{"compound": "Al2MoO6", "space_group": "P42/mnm", "system": "no spin", "method": "DFT (r2SCAN)", "density [g/cm³]": 4.73, "cohesive energy [eV/atom]": 6.03}
{"compound": "PdTiS2", "space_group": "P2_1/m", "method": "r2SCAN+rVV10", "density [g/cm³]": 5.32, "energy above competing phases [meV/atom]": 82, "cohesive energy [eV/atom]": 4.97}
{"compound": "Ti7MnAl24", "space_group": "P4/mmm", "method": "DFT (r2SCAN)", "density [g/cm³]": 3.47, "energy above competing phases [meV/atom]": 18, "cohesive energy [eV/atom]": 4.22, "states at Fermi level [per eV per atom]": 0.40}
{"compound": "Bi2ZnFeTe5", "space_group": "Pm", "method": "r2SCAN+rVV10", "density [g/cm³]": 6.88, "energy above competing phases [meV/atom]": 38, "cohesive energy [eV/atom]": 2.94}
{"compound": "FeP3N6", "space_group": "P42/nmc", "method": "r2SCAN+rVV10", "density [g/cm³]": 3.65, "energy above competing phases [meV/atom]": -25, "cohesive energy [eV/atom]": 4.87}
{"compound": "RuB3", "space_group": "P-6m2", "method": "DFT (r2SCAN)", "density [g/cm³]": 6.74, "energy above competing phases [meV/atom]": 72, "cohesive energy [eV/atom]": 6.38, "states at Fermi level [per eV per atom]": 0.56}
{"compound": "Sc4Se5", "space_group": "C2/m", "method": "r2SCAN+rVV10", "density [g/cm³]": 4.82, "energy above competing phases [meV/atom]": 19, "cohesive energy [eV/atom]": 5.32, "states at Fermi level [per eV per atom]": 0.43}
{"compound": "RbAgSnBi2", "space_group": "Pnma", "method": "DFT (r2SCAN)", "density [g/cm³]": 7.13, "energy above competing phases [meV/atom]": 52, "cohesive energy [eV/atom]": 2.45, "states at Fermi level [per eV per atom]": 0.15}
{"compound": "Ge2TaSe4", "space_group": "C2/m", "method": "r2SCAN+rVV10", "density [g/cm³]": 6.67, "energy above competing phases [meV/atom]": 29, "cohesive energy [eV/atom]": 4.41, "states at Fermi level [per eV per atom]": 0.24}
{"compound": "Cs2NaAlBi2", "space_group": "Ibam", "method": "DFT (r2SCAN)", "density [g/cm³]": 5.12, "energy above competing phases [meV/atom]": -61, "cohesive energy [eV/atom]": 2.30}
{"compound": "Cr8B", "space_group": "Cmcm", "method": "DFT (r2SCAN)", "density [g/cm³]": 6.66, "energy above competing phases [meV/atom]": 24, "cohesive energy [eV/atom]": 3.86, "states at Fermi level [per eV per atom]": 0.24}
{"compound": "AlSi6", "space_group": "Cmmm", "method": "DFT (r2SCAN)", "density [g/cm³]": 2.36, "energy above competing phases [meV/atom]": 27, "cohesive energy [eV/atom]": 4.49, "states at Fermi level [per eV per atom]": 0.08}